DFT results

| crystal | symmetry | case | method | remark | result |
|---|---|---|---|---|---|
| quartz (silicon(IV) oxide) | P3_221 | +3.6% shear strain between [11-20] and [0001] | HLE17 | - | median energy of the optical transitions 14.83 eV |
| Cu3AgZn | C2/c | - | HSE06 | - | energy of formation -0.01 eV per atom |
| Li2SrGeSe4 | I-42m | at 1.5 GPa | PBEsol | - | onset of strong absorption (10 per μm) 2.741 eV; reflectance at 589 nm 25.36 %; refractive index at 589 nm 3.029; extinction coefficient at 589 nm 0.027; refractive index at 193 nm 1.976; extinction coefficient at 193 nm 2.042 |
| C3H3BrN2O3 | P2_1/m | - | r²SCAN+rVV10 | doubtful: it includes the strain energy of another functional's geometry | energy of formation -0.13 eV per atom |
| HgBiP | R3m | - | SevenNet-0 (machine-learned potential) | doubtful: it relaxed to a cell whose proportions differ from the given one's by over 8% | volume 29.4 Å³ per atom |
| LuRh2Ni | P4/mmm | - | PBEsol+DMFT | - | largest lasting moment of a d shell in the paramagnet 0.224 μB; largest instantaneous moment of a d shell 1.209 μB; mass enhancement of the quasiparticles 1.412 |
| Nb3VO8F4 | Pmm2 | - | r2SCAN | - | volume 14.6 Å³ per atom |
| Y2ScGaN4 | Cmmm | - | PET-OMAD-S (machine-learned potential) | - | bulk modulus 166 GPa |
| Hf3Ta4TiSi4 | Amm2 | - | MACE-MPA-0 (machine-learned potential) | - | volume 17.0 Å³ per atom |
| Cs4KCuO2Te | P4/mmm | - | SCAN+rVV10 | - | energy of formation -1.21 eV per atom |
| Ni3AgCuGa3 | Pmm2 | - | SevenNet-0 (machine-learned potential) | without LO-TO splitting | top optical phonon 247 cm⁻¹ |
| Au5InF8 | C2/m | - | PBEsol | doubtful: it relaxed to a cell whose proportions differ from the given one's by over 8% | volume 18.1 Å³ per atom |
| CoCu2In4 | R-3m | - | r2SCAN | doubtful | energy of formation 0.21 eV per atom |
| Co4CuIn | F-43m | - | PBEsol | - | density of states within about 0.2 eV of the Fermi level 1.236 states/eV per atom; spin polarisation near the Fermi level -70.56 %; largest spin moment on one atom 1.628 μB |
| Ba4Pt | Pm-3m | -0.75% biaxial strain in the (001) plane | HSE06 | - | calculated band gap 0.00 eV |
| Ir3Co5 | Pmm2 | - | r2SCAN | - | density of states within about 0.2 eV of the Fermi level 0.972 states/eV per atom; spin polarisation near the Fermi level -12.18 %; largest spin moment on one atom 1.985 μB |